Calculated properties

| compound | space group | case | functional | remark | surface energy σ [J/m2] |
|---|---|---|---|---|---|
| Cd3HgSeTe3 | Cm | (010) surface, 9.1 Å film | PET-OMAD-S (machine-learned potential) | - | 0.22 |
| (001)-oriented Ag8Rh surface | I4/mmm | 6.1 Å slab | HSE | doubtful: it includes the strain energy of another functional's geometry | 0.97 |
| Pb5Se4Te | I4/mmm | (110) surface, 12.4 Å film | r²SCAN | - | 0.14 |
| (101)-oriented SnSr4P surface | P4/mmm | 4.4 Å slab | SevenNet-0 (machine-learned potential) | - | 0.30 |